First-principles data

Task: estimate the DFT (r2SCAN) result for Y₂Na₂S₂TeSe (space group Amm2).
Answer: average ε_∞ 6.036 and isotropically averaged refractive index n(λ → ∞) 2.457

Task: estimate the DFT (r2SCAN) result for Pd4InGaAl4 (space group C2/m).
Answer: shortest Ga–neighbor distance in the first coordination shell 2.544 Å and longest center-to-vertex distance in the Ga coordination polyhedron 2.600 Å

Task: estimate the MS-B86bl result for CoNiAgAl (space group Pmm2).
Answer: net magnetic moment μ 0.52 μB per atom

Q: What does DFT (r2SCAN) give for In₃GaAlSb₅ (space group Cm)?
A: The theoretical density is 5.342 g/cm^3, the nearest-neighbor distance averaged over all atoms is 2.719 Å, the a-axis length is 23.46 Å, the b-axis lattice constant is 4.519 Å, the unit-cell parameter c is 6.399 Å and the angle β between the conventional lattice vectors a and c is 105.8 deg.

Q: What does hybrid DFT (HSE06) give for ZrIn2Al (space group I4/mmm)?
A: The bulk modulus B_0 is 93 GPa.

Q: What does DFT (r2SCAN) give for CrB-type yttrium monosilicide ((100) in-plane biaxial strain of +1.5%)?
A: The mean atomic volume is 22.2 Å³ per atom.

Task: estimate the DFT (r2SCAN) result for Pb₃Zr₂SnO₉ (space group P3m1).
Answer: E_form -2.35 eV per atom

Q: What does hybrid DFT (HSE06) give for Be2CdZnSe2S2 (space group C2)?
A: The computed smallest valence-to-conduction band gap at the same k-point is 3.368 eV, the hole eff. mass (directional harmonic avg.) is 0.403 m_0, the Hill shear modulus is 36.41 GPa, the modulus of elasticity (Hill average) is 93.66 GPa, the Poisson's ratio (Voigt–Reuss–Hill average) is 0.286 and the longitudinal acoustic velocity (polycrystalline average) is 5.242 km s⁻¹.